1. As₂CaSi (I-42d): r2SCAN calculated Eg (direct) 1.80 eV
2. 400 °C-grown Si_(1−x)Ge_x:Ga (x = 41%, Ga concentration 10^20 cm⁻³): VASP (PBEsol) log10 of the p-type carrier density in 1/cm³ 20.00, supersaturation in energy terms 0.0943 eV
3. Th2Co2Bi (Pmmn), (001) surface, no spin: r2SCAN+rVV10 γ_surf 0.24 J m-2
4. N₂NaNb (R-3m): r2SCAN average volume per atom 11.9 A^3/atom
5. B₂CsOs₂ (I4/mmm), (001) slab, another cut: r2SCAN+rVV10 γ_surf 0.86 J m-2
6. AgGaGeS₄ (I-4): r2SCAN+rVV10 formation enthalpy -0.53 eV/atom
7. CdTe, doped with 10^17.5 cm⁻³ P and 10^16.3 cm⁻³ In, grown at 900 °C with anion share 0.3: VASP (PBEsol with hybrid band edges) log10 of the p-type carrier density in 1/cm³ 17.30, log₁₀ of the solute saturation concentration in cm⁻³ 18.63, supersaturation in energy terms -0.458 eV
8. HfO2: the (−111) surface of monoclinic HfO2 with 1 O and 4 H added, structure f5702d: our DFT code (PBEsol) energy relative to the initial configuration -1.99 eV
9. HfN-gated HfO₂/SiO₂ bilayer (1.8 nm/0.7 nm) containing 1 cap-plane Zr along with 3 O-plane and 4 contact-plane vacancies: PBEsol interface line-up with HSE06 oxide band edges Φm,eff 3.94 eV
10. Si: the Si(001) surface with 2 N and 2 H added, structure 2206ae: our DFT code (PBEsol) energy relative to the initial configuration -0.38 eV
11. 500 °C-annealed ZnS with a ZnSe content of 15% and sodium doping of 10^17 cm⁻³ (growth conditions: 1000 °C, anion share 1, 10^−1 bar hydrogen): our DFT code (r2SCAN) (remark: hydrogen from H2 or its compound with the anion, whichever gives it the lower chemical potential) log10 of the p-type carrier density in 1/cm³ 17.15, supersaturation in energy terms -0.499 eV
12. SiC (2H polytype, 20 µm layer, dopant conc. 3E+15 cm⁻³): Quantum ESPRESSO (PBE) (remark: an upper limit) base-10 logarithm of the tunnel current density at breakdown -20 A/cm²